## monoclinic (P21/c) ZrO2 with Ba on 9.38% of the cation sites and compensating vacancies on 4.69% of the O sites, stress-free, one quasi-random Zr29Ba3O61 cell
r2SCAN results
remark: not checked against measurements
shortest edge of the pseudocubic cell: 5.181 Å
middle edge of the pseudocubic cell: 5.303 Å
longest edge of the pseudocubic cell: 5.371 Å